According to harmonic transition-state theory on r2SCAN+rVV10//rev-vdW-DF2, the reaction Mo((CH3)3CN)2* → Mo(CH3C(CH2)(CH3)N)((CH3)3CN)* + H* on Mo(110) (remark: the same calculation in rev-vdW-DF2 missed its lab check on barriers; a ligand is bound by another atom than usual) has a log10 of the forward rate constant in s⁻¹ (200 °C) of 7.1, a log10 of the forward rate constant in s⁻¹ (300 °C) of 8.0, a log10 of the forward rate constant in s⁻¹ (400 °C) of 8.7 and a log10 of the backward rate constant in s⁻¹ (300 °C, per site at unit coverages) of 0.9.
At the harmonic transition-state theory on optB88-vdW//rev-vdW-DF2 level, the reaction Ru(PhEt)* + O* → Ru* + cyclo[C(CH2CH3)CH(O)CHCHCHCH]* on Ru(10-15) (PhEt: ethylbenzene) (remark: the same calculation in rev-vdW-DF2 missed its lab check on barriers; the barrier may be too low, as DFT didn't follow the whole path; a much lower path may exist; only an estimate, as no saddle converged) shows a log10 of the forward rate constant in s⁻¹ (200 °C, per site at unit coverages) of -16.8, a log10 of the forward rate constant in s⁻¹ (300 °C, per site at unit coverages) of -11.3, a log10 of the forward rate constant in s⁻¹ (400 °C, per site at unit coverages) of -7.5 and a log10 of the backward rate constant in s⁻¹ (300 °C, per site at unit coverages) of 4.2.